Simulation summary

| Compound | Symmetry | Functional | Remark | Result |
|---|---|---|---|---|
| tetragonal AuHfInMg | No. 99 | r2SCAN meta-GGA | - | interband part of Im ε(ω) at a photon energy of 0.5 eV 54; interband part of Im ε(ω) at a photon energy of 0.75 eV 42; interband part of Im ε(ω) at a photon energy of 1 eV 28; interband part of Im ε(ω) at a photon energy of 1.25 eV 25; interband part of Im ε(ω) at a photon energy of 1.5 eV 33; interband part of Im ε(ω) at a photon energy of 2 eV 21 |
| tetragonal CaZn₁₁ | No. 141 | r2SCAN meta-GGA | - | plasma frequency ωp 4.30 eV; vF,rms 8.15 ×10⁵ m/s; ρλ 23.3 ×10⁻¹⁶ Ω m²; minimum plasma frequency 3.94 eV; ħω_p (max) 4.46 eV; ρ × λ (best axis) 21.9 ×10⁻¹⁶ Ω m² |
| monoclinic GePbS₄Tl₂ | No. 14 | r²SCAN+rVV10 | - | principal EFG component Vzz at the Pb site -7.54 ×10²¹ V/m²; quadrupole asymmetry parameter for lead 0.42; principal EFG component Vzz at the Ge site 3.55 ×10²¹ V/m²; quadrupole asymmetry parameter for germanium 0.98; magnitude of the Ge quadrupole coupling constant 16.8 MHz; highest nuclear quadrupole resonance frequency of germanium 2.57 MHz |
| tetragonal AlSnZr₆ | No. 123 | r2SCAN meta-GGA | - | mean Bader basin volume V_Bader of Zr 19.7 Å^3; mean Bader basin volume V_Bader of Al 24.2 Å^3; mean Bader basin volume V_Bader of Sn 30.4 Å^3 |
| monoclinic AgCl₅MnRb | No. 15 | r²SCAN+U+rVV10 | - | distance to the convex hull 77 meV/atom; density 3.19 g/cm^3 |
| ScPd8Sb2 | Immm | r2SCAN meta-GGA | - | mean Bader basin volume V_Bader of Sc 9.9 Å^3; mean Bader basin volume V_Bader of Pd 17.5 Å^3; mean Bader basin volume V_Bader of Sb 17.7 Å^3 |
| C12H8CoCuN8O4 | C2/c | r²SCAN+rVV10 | - | elastic modulus c44 5.9 GPa; elastic modulus c55 11.3 GPa; elastic modulus c66 34.1 GPa; elastic modulus c15 -15.7 GPa; elastic modulus c25 -5.2 GPa; elastic modulus c35 -6.2 GPa |
| orthorhombic Ca₂FeO₄ | No. 55 | r²SCAN+U | - | logarithmic volume derivative of the magnetic moment 0.09; bulk modulus B 132 GPa |
| tetragonal AlIn₂Y | No. 123 | r2SCAN meta-GGA | - | principal EFG component Vzz at the Al site 2.39 ×10²¹ V/m²; quadrupole asymmetry parameter for aluminum 0.00; magnitude of the Al quadrupole coupling constant 8.49 MHz; highest nuclear quadrupole resonance frequency of aluminum 2.55 MHz |
| orthorhombic potassium tetrafluoroferrate(III) (KFeF₄) | No. 62 | r²SCAN+U | - | calculated energy gap 3.62 eV |
| triclinic Co₂O₉RuSr₃ | No. 1 | r²SCAN+U | - | net magnetization 0.13 T; spin polarization ratio at the Fermi level 100 % |
| orthorhombic AlAs₂Cs₂Rb | No. 72 | r²SCAN+rVV10 | - | distance between the nearest aluminum and arsenic atoms 2.55 angstrom; closest Rb–Rb contact distance 3.39 angstrom; distance between the nearest cesium and arsenic atoms 3.52 angstrom |
| monoclinic Ag₂Au₃La₄ | No. 12 | r2SCAN meta-GGA | - | interband part of Im ε(ω) at a photon energy of 0.5 eV 91; interband part of Im ε(ω) at a photon energy of 0.75 eV 62; interband part of Im ε(ω) at a photon energy of 1 eV 44; interband part of Im ε(ω) at a photon energy of 1.25 eV 33; interband part of Im ε(ω) at a photon energy of 1.5 eV 24; interband part of Im ε(ω) at a photon energy of 2 eV 13 |
| monoclinic Cl₂O₆Pb₃Se₂ | No. 15 | r2SCAN meta-GGA | - | mean Bader basin volume V_Bader of Pb 21.8 Å^3; mean Bader basin volume V_Bader of Se 15.9 Å^3; mean Bader basin volume V_Bader of Cl 31.1 Å^3; mean Bader basin volume V_Bader of O 14.7 Å^3 |
| tetragonal Ca₂NSbSr | No. 123 | r2SCAN meta-GGA | - | mh (∥ ab) 0.55 mₑ; c-axis hole effective mass 0.15 mₑ |
| monoclinic Br₁₂Pb₅Ra | No. 12 | r²SCAN+rVV10 | - | principal EFG component Vzz at the Ra site 11.0 ×10²¹ V/m²; quadrupole asymmetry parameter for radium 0.02 |
| monoclinic Rb(UO₂)₂(C₂O₄)₂(OH)·2H₂O | No. 11 | r²SCAN+U | - | [101̄] hole mass 1.3 mₑ |
| NbPt3 | P21/m | r2SCAN meta-GGA | - | elastic modulus c11 434 GPa; elastic modulus c12 189 GPa; elastic modulus c13 193 GPa; elastic modulus c22 458 GPa; elastic modulus c23 172 GPa; elastic modulus c33 446 GPa |
| orthorhombic diphosphorus trisulfide (P₂S₃) | No. 31 | r²SCAN+rVV10 | - | elastic modulus c44 4.5 GPa; elastic modulus c55 27.2 GPa; elastic modulus c66 0.6 GPa |
| tetragonal CeRhSi₃ | No. 107 | r2SCAN meta-GGA | - | plasma frequency ωp 2.48 eV; vF,rms 3.24 ×10⁵ m/s; ρλ 28.2 ×10⁻¹⁶ Ω m²; minimum plasma frequency 2.42 eV; ħω_p (max) 2.59 eV; ρ × λ (best axis) 26.0 ×10⁻¹⁶ Ω m² |
| MgVRh | I4/mmm | r2SCAN meta-GGA | - | mean Bader basin volume V_Bader of Mg 11.9 Å^3; mean Bader basin volume V_Bader of V 10.9 Å^3; mean Bader basin volume V_Bader of Rh 26.6 Å^3 |
| monoclinic Ba₂CrH₇ | No. 15 | r2SCAN meta-GGA | - | c-axis hole effective mass 23 mₑ; mh* along b 35 mₑ |
| orthorhombic B₆Ni₃Tm₂ | No. 65 | r2SCAN meta-GGA | - | mean Bader basin volume V_Bader of Tm 12.6 Å^3; mean Bader basin volume V_Bader of Ni 11.2 Å^3; mean Bader basin volume V_Bader of B 8.8 Å^3 |
| monoclinic Cl₁₁La₆Pd | No. 12 | r²SCAN+rVV10 | - | Bader partial charge averaged over La sites 1.78 e; Bader partial charge averaged over Pd sites -2.21 e; Bader partial charge averaged over Cl sites -0.77 e |
| Cd3CoCl8 | R-3m | r²SCAN+U+rVV10 shifted to the HSE06 gap | - | E_onset (direct absorption, α = 1/μm) 4.65 eV; calculated absorption onset relative to the band gap 0.24 eV; E_onset (direct absorption, α = 10/μm) 6.01 eV; direct absorption coefficient at 589 nm 0.00 per μm; theoretical maximum power conversion efficiency of a 0.5 μm thick solar cell from direct absorption 0.0 % |
| orthorhombic Er₂EuS₄ | No. 62 | r2SCAN meta-GGA | - | principal EFG component Vzz at the Eu site -1.60 ×10²¹ V/m²; quadrupole asymmetry parameter for europium 0.36; magnitude of the Eu quadrupole coupling constant 34.9 MHz; highest nuclear quadrupole resonance frequency of europium 10.2 MHz |
| La2Pd4AuSb3 | P-4m2 | r2SCAN meta-GGA | - | plasma frequency ωp 3.56 eV; vF,rms 5.53 ×10⁵ m/s; ρλ 22.6 ×10⁻¹⁶ Ω m²; minimum plasma frequency 2.15 eV; ħω_p (max) 4.08 eV; ρ × λ (best axis) 17.4 ×10⁻¹⁶ Ω m² |
| tetragonal Mg₂PdPt₂Sc₂Zn | No. 115 | r2SCAN meta-GGA | metallic, and in good metals electrons carry most of the heat | Pugh's ductility index (B/G) 2.89; speed of sound (longitudinal) 4.41 km/s; speed of sound (transverse waves) 2.15 km/s; average elastic wave velocity vm 2.41 km/s; Debye temperature (ΘD) 280 K; theoretical minimum κL 0.74 W/mK |
| triclinic C₆H₈FeN₄O₃ | No. 2 | r²SCAN+rVV10 shifted to the HSE06 gap | - | refractive index at 589 nm in a direction 38° from the a axis 1.78; RI at 589 nm (50° from the c axis) 1.99; RI at 589 nm (49° from the c axis) 2.42 |
| tetragonal Ga₃Mg₅Sr₂ | No. 115 | r2SCAN meta-GGA | - | plasma frequency ωp 4.65 eV; vF,rms 7.21 ×10⁵ m/s; ρλ 17.5 ×10⁻¹⁶ Ω m²; minimum plasma frequency 2.51 eV; ħω_p (max) 5.41 eV; ρ × λ (best axis) 13.0 ×10⁻¹⁶ Ω m² |
| tetragonal Ag₃TiZn₄ | No. 123 | r2SCAN meta-GGA | metallic, and in good metals electrons carry most of the heat | Pugh's ductility index (B/G) 2.67; speed of sound (longitudinal) 4.40 km/s; speed of sound (transverse waves) 2.20 km/s; average elastic wave velocity vm 2.47 km/s; Debye temperature (ΘD) 294 K; theoretical minimum κL 0.79 W/mK |
| tetragonal CuRhSi₂Sr | No. 119 | r2SCAN meta-GGA | - | Fermi-level DOS projected onto Sr 4d orbitals (per eV per Sr atom) 0.47; Fermi-level DOS projected onto Rh 4d orbitals (per eV per Rh atom) 0.85; Fermi-level DOS projected onto Cu 3d orbitals (per eV per Cu atom) 0.18; Fermi-level DOS projected onto Si 3p orbitals (per eV per Si atom) 0.47 |